Computed values

According to r2SCAN+DMFT at 600 K, ScTi3O6 in Ia-3 (double counting: following, bands: r2scan, kelvin: 600) has a magnetic-ion contribution to the states at the poorer edge of the DMFT gap (0 if there is no gap or a wide band sets it) of 88 %.
At the r2SCAN meta-GGA level, SrInO2(NO2) in P4bm, tetragonal shows a theoretical density of 4.57 g cm⁻³, an energy above the convex hull of competing phases of 214 meV/atom and a cohesive energy E_c of 4.44 eV/atom.
At the r2SCAN+D4 level, GeSe in R-3m shows an elastic shear modulus of 20 GPa and a Young's modulus of 49 GPa.
At the r2SCAN+DMFT at 600 K with a fixed double counting, paramagnetic level, ReCoB in Pnma, orthorhombic (double counting: fixed, bands: r2scan, kelvin: 600) shows a DMFT bandgap E_g in the PM phase of 0.0 eV, a DFT+DMFT mass enhancement factor of 1.16, a coefficient of the T-linear electronic heat capacity per formula unit in DMFT of 4.7 mJ/(mol K²), a maximum single-axis long-lived local moment of the paramagnetic phase from DMFT of 0.09 μ_B and a largest equal-time local moment ⟨m_z²⟩^(1/2) from dynamical mean-field theory (DMFT) of 1.39 μ_B.